formula & space group & case & method & remark & result \\
\hline
CuPt-ordered GaAs$_{0.5}$Sb$_{0.5}$(11$\bar{2}$0) surface & #160 & film 8.3 angstroms in thickness & GGA-PBE & doubtful: it includes the strain energy of another functional's geometry & surface formation energy 0.4 J/m^2 \\
ordered Hf0.5Ti0.5GaAs & #5 & - & r²SCAN & - & volume per atom 17 Å^3/atom \\
B1 CdS & - & substitutional Al impurity at the Cd site, 1 of 16 replaced & DFT-LDA & doubtful & substitution energy E$_{sub}$ -1.2 eV \\
Al$_2$S$_3$ & #167 & neutral antisite S on the Al sublattice, 30-atom supercell & GGA-PBEsol & - & theoretical energy gap between occupied and unoccupied states 0.064 eV \\
SnSi7Ge8 & Pm & neutral Si-on-Ge antisite (site 7 of 8), 32-atom cell, from the pure elements & GGA-PBEsol & - & defect formation energy 0.0 eV \\
Tl$_2$WCl$_6$(111) surface & #225 & film 17.4 angstroms in thickness & GGA-PBEsol & doubtful: it includes the strain energy of another functional's geometry & surface formation energy 0.1 J/m^2 \\
ordered PbS0.25Se0.25Te0.5 & #12 & - & GGA-PBEsol & - & E$_f$ -0.4 eV/atom \\
CoPd$_5$I$_2$ & #139 & two-dimensional (2D) nanosheet, 2-layer slab & rVV10 & - & cleaving energy 0.5 J/m^2 \\
ordered Sc$_{0.5}$In$_{0.5}$N & #2 & neutral vacancy on the Sc sublattice (site 1 of 2), 24-atom supercell & GGA-PBEsol & doubtful: it relaxed to a cell whose proportions differ from the given one's by over 8% & net spin magnetic moment per cell 1.605 μB; maximum atom-resolved spin moment 0.148 μB \\
Bi$_2$RuFeO$_6$ & #146 & - & GGA-PBEsol & - & volume per atom 12 Å^3/atom \\
Mg3SSeTe & Imm2, #44 & Br-for-S substitution (BrS), 1/5 substitution & r²SCAN & - & lattice parameter a 4.312 Å; lattice constant b 4.323 Å; c-axis length 17.92 Å; average of the 4 shortest interatomic distances from the doping site 2.806 Å; per-atom volume change ΔV/V$_0$ 2.540 % \\
TaNb$_2$MoAl$_{12}$ & #47 & neutral vacancy on the Al sublattice (site 6 of 6), 32-atom supercell & r²SCAN & - & electronic density of states near the Fermi level (within about 0.4 eV) 0.259 states/eV per atom \\
rutile-type IrO$_2$ & - & substitutional W impurity at the Ir site, 1 of 8 replaced & DFT-LDA & - & electronic density of states near the Fermi level (within about 0.4 eV) 0.459 states/eV per atom \\
Zr2CSn MAX phase & P63/mmc & B substituting for C, 1 in 8 & GGA-PBE & - & lattice parameter a 3.390 Å; c-axis length 14.71 Å; average of the 6 shortest interatomic distances from the doping site 2.355 Å; per-atom volume change ΔV/V$_0$ 0.803 % \\
InGaSSe & #160 & - & PBE0@PBE & - & theoretical smallest valence-to-conduction band gap at the same k-point 1.931 eV \\
TiNbCN & #160 & neutral antisite C on the N sublattice, supercell size: 28 atoms, reference: pure elements & GGA-PBEsol & doubtful: it includes the strain energy of another functional's geometry & defect formation energy 1.5 eV \\